O6 Sr2 Ta1 V1 (I4/m) by r²SCAN+U → shear modulus 97.4 GPa, Young's modulus 246 GPa, Poisson ratio 0.26, density 6.71 g/cm³, hydrostatic bulk modulus 173 GPa, universal anisotropy index 0.19
HfRuPtCu (Pmmm) by r²SCAN → shear modulus 89.2 GPa, Young's modulus 235 GPa, Poisson ratio 0.32, density 14.9 g/cm³, hydrostatic bulk modulus 214 GPa, universal anisotropy index 1.1
Ca2IrPdP2 (Pmc21) by r²SCAN → shear modulus 41.3 GPa, Young's modulus 108 GPa, Poisson ratio 0.31, density 6.22 g/cm³, hydrostatic bulk modulus 89.7 GPa, universal anisotropy index 0.68
Ho2 Rh1 Si3 (P6_3/mmc) by r²SCAN → shear modulus 78.4 GPa, Young's modulus 192 GPa, Poisson ratio 0.22, density 7.67 g/cm³, hydrostatic bulk modulus 110 GPa, universal anisotropy index 0.31